Cu3Ba2P [Pmm2, no. 25], in the Ba2Pd3P lattice by MS0 => density of states within about 0.2 eV of the Fermi level 0.415 states/eV per atom
Mg2NiO3 [P-3m1] by BEEF-vdW => largest spin moment on one atom 1.549 μB
GeSi2 [P-3m1, no. 164], at 1.5 gigapascals by PBEsol => theoretical band gap 0.41 eV
Ir2FeMn [I-4m2, no. 119] by PET-OMat-S (machine-learned potential) => bulk modulus 273 GPa